First-principles data

Q: What does r2SCAN meta-GGA give for AlBiO3 (Pcca)?
A: The mean on site force constant (Bi) is 229 N/m, the mean on site force constant (Al) is 393 N/m and the mean on site force constant (O) is 221 N/m.

Q: What does r2SCAN+rVV10 give for BaP2Si (C2/c)?
A: The mean on site force constant (Ba) is 62 N/m, the mean on site force constant (Si) is 228 N/m and the mean on site force constant (P) is 156 N/m.